Computed values

formula, space group, system, method, CQ(⁶⁹Ga) [MHz], ∫(ρ↑ − ρ↓) dV over the atom's Voronoi cell [electrons]
wurtzite GaN, "P6_3mc, #186", "Cd_Ga–In_Ga pair, charge +1, spin 1, about C1 symmetry, nucleus: Ga with 4 N at 1.94 Å, 3.9 Å from the atom with the most spin", r2SCAN on HSE06 geometries, 6.37, -0.003